Simulation summary

compound & symmetry & case & theory & result \\
\hline
ScOF & P42/m & - & r²SCAN+rVV10 & crystallographic density Dx 3.59 g/cc; E_compound − E_competing phases 69 meV atom⁻¹; cohesive energy 6.71 eV atom⁻¹ \\
MgNiPdIn(111) slab & F-43m & NSP calculation & r²SCAN & surface energy 1.4 J m⁻² \\
tetragonal SiS2 & I-42d & - & HSE06 & theoretical VBM–CBM gap 4.0 eV \\
Sc8C5 & C2/m & (20-1) surface & r²SCAN & surface energy 1.2 J m⁻² \\
NaMg3Pt2Ga2 & P3m1 & - & GGA-PBEsol & cell volume per atom 18 Å^3/atom \\
In5Zr5Nb4N6 & P3m1 & - & r²SCAN & ΔEf -1.0 eV atom⁻¹ \\
ScBO3 & Pnma & - & r²SCAN & ΔEf -3.2 eV atom⁻¹ \\
LiSc8(NH)(NH2)3F20 & P1 & - & r²SCAN & crystallographic density Dx 2.83 g/cc; E_compound − E_competing phases 28 meV atom⁻¹; cohesive energy 5.26 eV atom⁻¹ \\
V4RuPt7(023) slab & Cmm2 & - & LDA & surface energy 2.5 J m⁻² \\
Pt3In5 & C2/m & neutral missing platinum atom (V_Pt) & r²SCAN & change in net spin moment caused by a single vacancy 0.00 μ_B \\
InAl4Sb5 & Imm2 & - & the study of doping limits (r²SCAN+rVV10, against HSE06's band edges) & n-type Fermi-level pinning position below the conduction band edge 0.09 eV; p-type Fermi-level pinning energy above the valence-band maximum -0.56 eV \\
Te4S5 & C2 & hydrogen interstitial defect (H_i) & r²SCAN+rVV10, against HSE06's band edges & donor transition level below the conduction band minimum 0.63 eV; acceptor energy level EA measured from the top of the valence band 0.68 eV; ionization energy of the deepest defect level, measured from the nearer band edge 0.63 eV; ΔE_form(H_i, q = +1) at the VBM 0.73 eV \\